First-principles data

| compound | functional | remark | distance to the nearest Ta atom (at its lowest site) [Å] | height above the clean surface's outermost atom (at its lowest site) [Å] | Bader charge (at its lowest site) [e] | magnitude of its Hirshfeld spin moment (at its lowest site) [μB] |
|---|---|---|---|---|---|---|
| isolated W adatom on Ta(110) with 25% In in the top layer | r2SCAN+rVV10 | the added element's arrangement is assumed | 2.51 | 1.27 | -0.57 | 0.00 |